Calculated properties

Compound & Space group & System & Theory & Remark & Result \\
\hline
gas-phase dissociative ionization e⁻ + Zr(allyl)Cl3 → Zr(allyl)Cl2⁺ + Cl + 2 e⁻ & - & - & PBE0-D3(BJ)//ωB97X-D3(BJ) & not checked against measurements & thermochemical threshold energy at 0 K 11.27 eV \\
gas-phase dissociative ionization e⁻ + tBuBr → CH3CBrCH3⁺ + CH3 + 2 e⁻ & - & parent molecule: tert-butyl bromide & B2GP-PLYP-D3(BJ)//ωB97X-D3(BJ) & this method's mean absolute error is over its lab check's limit & thermochemical threshold energy at 0 K 10.79 eV \\
Pt & Fm-3m & Mn on Pt's site at the coherent twin boundary on (111) & DFT (r2SCAN) & this method missed its lab check & change in the fault energy per 1% of sites (estimated for a dilute random solution) -1.9 mJ/m² \\
gaseous HfCl3(OH)⁻ & - & doublet, anion of: trichloro(hydroxo)hafnium & ωB97X-D3(BJ) & - & shortest Hf-Cl distance (center to ligand) 2.430 Å; longest Hf-Cl distance (center to ligand) 2.452 Å; Hf-O distance 1.979 Å; smallest Cl-Hf-Cl angle 93 degrees; largest Cl-Hf-Cl angle 151 degrees; smallest Cl-Hf-O angle 93 degrees \\
180° wall with an (010) wall plane in the polar o-phase (Pca2_1) of ZrO2 & - & with the tetragonal pattern kept and the polar layers in register, at +1% biaxial strain across the polar axis & DFT (r2SCAN) & not checked against measurements & wall energy 256.9 mJ/m²; barrier for the whole wall to move one step (with oxygen staying in its cation tetrahedron) 16.6 mJ/m²; change in polarization across the wall (with oxygen staying in its cation tetrahedron) 94.6 μC/cm² \\
diamond cubic Si & Fd-3m & defect pair of zinc at a substitutional site and a lattice vacancy (Zn_Si–V_Si), charge -2, spin 1, about C3v symmetry, nucleus: Si with 4 Si at 2.36 to 2.37 Å, 3.99 Å from the atom with the most spin, mean of 3 alike & PBEsol on HSE06 geometries & - & net spin on the atom (in its Voronoi cell) 0.023 electrons \\
single Sb impurity in OSG (SiCOH) with a CH3/Si ratio of 1 & - & mean over cells' lowest sites & PBEsol on r2SCAN geometries & not checked against measurements; the glass is a bond-switching model & transition level above valence band (+2/+1) 0.08 eV; transition level above valence band (+1/0) 2.13 eV; transition level above valence band (0/-1) 3.91 eV \\
vitreous La2Si2O7 & - & reaction La-O + H2O → La-OH + H-O of one molecule with one La-O bond, at one 2.64 Å bond picked as typical, with the attacked La bonded to 8 O, and the leaving O to 1 Si and 3 La at angles of 94°, 98° and 113° to the bond & transition-state theory on r2SCAN+rVV10 & not checked against measurements; a learned potential made the glass; other bonds change too; the search is unsure in glasses with a metal; the attacked bond doesn't fully break; a higher saddle may lie on the way; no tunnelling or back reaction & log10 of the rate constant in s⁻¹ (once the molecule is beside the bond, 400 °C) 3.7; log10 of the rate per bond in s⁻¹ (in equilibrium with the gas at 1 bar, 400 °C) 1.6; log10 of the rate constant in s⁻¹ (once the molecule is beside the bond, 900 °C) 7.9; log10 of the rate per bond in s⁻¹ (in equilibrium with the gas at 1 bar, 900 °C) 3.0 \\
bare Co(0001) surface & - & surface Co atom (bonded to H and 9 Co, and to P of the adsorbate; 0.1 Å above the adsorbate-free surface's top heavy atom; one of 2 alike) beside reacted PH3 (split into PH2 (on Co) and H (on Co)), coverage 1.19 per nm² & r2SCAN on r2SCAN+rVV10 geometries & other products may be lower & Bader charge of Co (ground state) 0.01 e; Bader charge of Co (with the core hole, counting its charge) -0.07 e; local spin moment of Co (ground state) 1.52 μB; local spin moment of Co (with the core hole) 0.36 μB; range of the initial-state Co 2p3/2 shifts over the like atoms (highest less lowest) 0.05 eV \\
F_O in a-InGaZnO4 (cooling rate 3 K/ps) & - & at an O site originally bonded to Ga at 1.90 Å, Zn at 1.92 Å, Zn at 2.01 Å, In at 2.30 Å, Fermi level at the conduction band minimum, against ½F2 and ½O2 & DD-PBE0 & a learned potential made the glass; not checked against measurements; one site in one model & formation energy (charge +1) -0.12 eV \\
a-Al2O3 (7.2 OH/nm²) & - & reaction Mo(CO)6 → Mo(CO)5* + CO at a full inhibitor layer of pivalic acid (bound by tBuCOOH + OH* → C5H9O2* + H2O; 3.6 per nm²), less one molecule per cell,, 1.11 nm² cell, gas at 10 Pa & transition-state theory on rev-vdW-DF2//r2SCAN+rVV10 & not checked against measurements; one patch of a glass that a learned potential made; the slab has a lower form; with estimated vibrations & log10 of the rate constant of the reaction from the adsorbed state in s⁻¹ (250 °C) -8.6 \\
O-doped wurtzite AlN with O on 6.25% of anion sites and charge-compensating vacancies on 2.08% of cation sites & - & (0001) film at -3% biaxial strain, Al47N45O3 cell, single domain & DFT (LDA) & not checked against measurements & elastic constant C11 430 GPa; elastic constant C12 181 GPa; elastic constant C13 114 GPa; elastic constant C33 439 GPa; elastic constant C44 97 GPa \\